Calculations on orthorhombic LaNiSn$_{2}$ (Cmcm) with PBEsol+DMFT yield a largest lasting moment of a d shell in the paramagnet of 0.057 μB, a largest instantaneous moment of a d shell of 0.953 μB and a mass enhancement of the quasiparticles of 1.125. Calculations on tetragonal Fe$_{6}$GaTl (P4/mmm) (-0.75% equibiaxial strain in (001)) with PBEsol+DMFT yield a largest lasting moment of a d shell in the paramagnet of 1.967 μB and a largest instantaneous moment of a d shell of 2.405 μB. With PBEsol+DMFT, we obtain for tetragonal Au$_{2}$NiSn (P4/mmm) a largest lasting moment of a d shell in the paramagnet of 0.337 μB, a largest instantaneous moment of a d shell of 0.980 μB and a mass enhancement of the quasiparticles of 1.687. With PBEsol+DMFT, we obtain for cubic ZrRuFeGe (F$\bar{4}$3m) a largest lasting moment of a d shell in the paramagnet of 0.097 μB and a largest instantaneous moment of a d shell of 1.678 μB. With PBEsol+DMFT, we obtain for CrTa4NbGe6 (P2/m) a largest lasting moment of a d shell in the paramagnet of 3.314 μB and a largest instantaneous moment of a d shell of 3.566 μB. With PBEsol+DMFT, we obtain for orthorhombic Co$_{5}$Zn$_{3}$ (Cmmm) a largest lasting moment of a d shell in the paramagnet of 1.125 μB, a largest instantaneous moment of a d shell of 1.659 μB and a mass enhancement of the quasiparticles of 2.941. With PBEsol+DMFT, we obtain for FePd6Cu (P4/mmm) a largest lasting moment of a d shell in the paramagnet of 2.992 μB and a largest instantaneous moment of a d shell of 3.101 μB. Calculations on RuWO5 (Amm2) (-0.75% biaxial strain in the (100) plane) with PBEsol+DMFT yield a largest lasting moment of a d shell in the paramagnet of 0.203 μB, a largest instantaneous moment of a d shell of 1.545 μB and a mass enhancement of the quasiparticles of 1.206. Calculations on V5S8 (C2/m) (+1% biaxial strain in the (100) plane) with PBEsol+DMFT yield a largest lasting moment of a d shell in the paramagnet of 2.110 μB, a largest instantaneous moment of a d shell of 2.493 μB and a mass enhancement of the quasiparticles of 2.419. Calculations on triclinic CoS$_{2}$O$_{7}$ (P$\bar{1}$) with PBEsol+DMFT yield a largest lasting moment of a d shell in the paramagnet of 2.865 μB and a largest instantaneous moment of a d shell of 2.889 μB. With PBEsol+DMFT, we obtain for Ni2AgS4 (P2/m) (on the lattice of Pt2AgS4) a largest lasting moment of a d shell in the paramagnet of 0.201 μB, a largest instantaneous moment of a d shell of 1.134 μB and a mass enhancement of the quasiparticles of 1.154. With PBEsol+DMFT, we obtain for trigonal SnPdTe$_{3}$Se (P3m1) (+0.75% equibiaxial strain in (0001)) a largest lasting moment of a d shell in the paramagnet of 0.020 μB, a largest instantaneous moment of a d shell of 0.866 μB and a mass enhancement of the quasiparticles of 1.010. Calculations on tetragonal CsRb$_{2}$RhO$_{4}$ (I$\bar{4}$m2) (under uniaxial strain of -3% in the [001] direction) with PBEsol+DMFT yield a largest lasting moment of a d shell in the paramagnet of 0.734 μB and a largest instantaneous moment of a d shell of 1.544 μB. Calculations on orthorhombic CuAg$_{3}$V$_{4}$O$_{12}$ (Immm) (-1.5% equibiaxial strain in (001)) with PBEsol+DMFT yield a largest lasting moment of a d shell in the paramagnet of 0.737 μB, a largest instantaneous moment of a d shell of 1.523 μB and a mass enhancement of the quasiparticles of 2.364. Calculations on Na2ScRuO6 (I4/mmm) with PBEsol+DMFT yield a largest lasting moment of a d shell in the paramagnet of 0.295 μB, a largest instantaneous moment of a d shell of 1.724 μB and a mass enhancement of the quasiparticles of 1.161. With PBEsol+DMFT, we obtain for tetragonal TiCo$_{4}$Pt$_{3}$ (I4/mmm) (under 9 GPa) a largest lasting moment of a d shell in the paramagnet of 0.692 μB, a largest instantaneous moment of a d shell of 1.596 μB and a mass enhancement of the quasiparticles of 1.962. With PBEsol+DMFT, we obtain for trigonal VPt$_{2}$Se$_{3}$Te$_{3}$ (P31m) a largest lasting moment of a d shell in the paramagnet of 1.764 μB, a largest instantaneous moment of a d shell of 2.370 μB and a mass enhancement of the quasiparticles of 2.692. With PBEsol+DMFT, we obtain for Cu3Au-type PtNi$_{3}$ (+2% equibiaxial strain in (111)) a largest lasting moment of a d shell in the paramagnet of 0.331 μB, a largest instantaneous moment of a d shell of 1.057 μB and a mass enhancement of the quasiparticles of 2.016. With PBEsol+DMFT, we obtain for trigonal VPt$_{2}$S$_{6}$ (P$\bar{3}$m1) (under 2 GPa) a largest lasting moment of a d shell in the paramagnet of 1.153 μB, a largest instantaneous moment of a d shell of 2.033 μB and a mass enhancement of the quasiparticles of 2.006. With PBEsol+DMFT, we obtain for tetragonal WCo$_{4}$Al$_{3}$ (I4/mmm) a largest lasting moment of a d shell in the paramagnet of 0.386 μB, a largest instantaneous moment of a d shell of 1.405 μB and a mass enhancement of the quasiparticles of 1.688. With PBEsol+DMFT, we obtain for orthorhombic PdAgCuO$_{4}$ (Imma) (-0.5% equibiaxial strain in (001)) a largest lasting moment of a d shell in the paramagnet of 0.452 μB, a largest instantaneous moment of a d shell of 1.137 μB and a mass enhancement of the quasiparticles of 1.987. With PBEsol+DMFT, we obtain for orthorhombic Fe$_{3}$CoPt$_{2}$Ni$_{2}$ (Pmmm) (under uniaxial strain of -1.5% in the [100] direction) a largest lasting moment of a d shell in the paramagnet of 2.411 μB and a largest instantaneous moment of a d shell of 2.696 μB. Calculations on tetragonal Nb$_{5}$Se$_{2}$ (I4/mmm) with PBEsol+DMFT yield a largest lasting moment of a d shell in the paramagnet of 0.131 μB, a largest instantaneous moment of a d shell of 1.736 μB and a mass enhancement of the quasiparticles of 1.116. With PBEsol+DMFT, we obtain for rhombohedral WCo$_{2}$Ni$_{2}$Al$_{5}$ (R3m) a largest lasting moment of a d shell in the paramagnet of 0.274 μB, a largest instantaneous moment of a d shell of 1.352 μB and a mass enhancement of the quasiparticles of 1.276. Calculations on orthorhombic Fe$_{5}$PtPd$_{4}$ (Cmmm) with PBEsol+DMFT yield a largest lasting moment of a d shell in the paramagnet of 2.705 μB and a largest instantaneous moment of a d shell of 2.870 μB. With PBEsol+DMFT, we obtain for orthorhombic Zr$_{2}$FeCoNi$_{2}$GaAl (Pmm2) a largest lasting moment of a d shell in the paramagnet of 0.765 μB, a largest instantaneous moment of a d shell of 1.832 μB and a mass enhancement of the quasiparticles of 1.731. Calculations on CaLaPt2Ni6B2 (P6/mmm) (+1% biaxial strain in the (0001) plane) with PBEsol+DMFT yield a largest lasting moment of a d shell in the paramagnet of 0.031 μB, a largest instantaneous moment of a d shell of 1.016 μB and a mass enhancement of the quasiparticles of 1.232. Calculations on tetragonal Mn$_{4}$Se$_{2}$STe (I$\bar{4}$2m) (fixed Zn$_{4}$Se$_{2}$STe cell) with PBEsol+DMFT yield a largest lasting moment of a d shell in the paramagnet of 4.727 μB and a largest instantaneous moment of a d shell of 4.755 μB. With PBEsol+DMFT, we obtain for IrNiAg3Ru2 (Cm) a largest lasting moment of a d shell in the paramagnet of 0.662 μB, a largest instantaneous moment of a d shell of 1.682 μB and a mass enhancement of the quasiparticles of 1.584. Calculations on tetragonal SrVNiAs$_{2}$ (I$\bar{4}$m2) with PBEsol+DMFT yield a largest lasting moment of a d shell in the paramagnet of 0.951 μB, a largest instantaneous moment of a d shell of 2.108 μB and a mass enhancement of the quasiparticles of 1.887. With PBEsol+DMFT, we obtain for monoclinic RuS$_{4}$ (C2/c) a largest lasting moment of a d shell in the paramagnet of 0.106 μB, a largest instantaneous moment of a d shell of 1.529 μB and a mass enhancement of the quasiparticles of 1.063. With PBEsol+DMFT, we obtain for tetragonal Nb$_{3}$CuFe$_{2}$ (P4/mmm) a largest lasting moment of a d shell in the paramagnet of 1.075 μB, a largest instantaneous moment of a d shell of 1.980 μB and a mass enhancement of the quasiparticles of 2.314.